First-principles data

Crystal, Symmetry, System, Functional, Surface energy per unit area [J/m²]
Al2ScSi2, P-3m1, "(0001) facet, 12.3 Å film", SevenNet-l3i5 (machine-learned potential), 0.86